Simulation summary

Compound, Symmetry, System, Functional, Cell volume per atom [Å3/atom]
SrNiSnGe2, I4mm, -, BLYP, 23.2
Rb4HCl3, Cmmm, under an applied pressure of 6 GPa, DFT (LDA), 25.7
Ca2Au, Cmce, -0.5% axial strain in the [100] direction, PET-OMat-S (machine-learned potential), 34.6
P2O2Se, I4/mmm, -, MS2, 12.4
CoTe, P63/mmc, -, DFT-r2SCAN, 17.2
ordered Pd2Si0.5Ge0.5, Imma, -, BEEF-vdW, 15.7
TiSi3C4, Cm, -, r²SCAN+D3(BJ)-ATM, 10.9
HfZrO4, I41/a, -, DFT-r2SCAN, 11.2
Hf2GaGe3, R-3m, -, DFT-PBEsol, 17.6
ordered Mg0.5Hg0.5S, P3m1, +2.25% axial strain in the [1-100] direction, DFT-r2SCAN, 24.5
TlGeSbBr6, P312, -, OFR2, 34.4
Hf2ZrSSe5, Cm, -, PET-OMAD-S+D3(BJ) (machine-learned potential), 22.2
Cs4AuHCl2, P2/m, +0.5% axial strain in the [010] direction, DFT-HSE06, 43.8
TaW2MoP4, Amm2, -, DFT-PBEsol, 14.5
Nb2Ti2GeSi, P4mm, -, DFT (LDA), 15.4
Os2N, P63/mmc, -, DFT (LDA), 11.2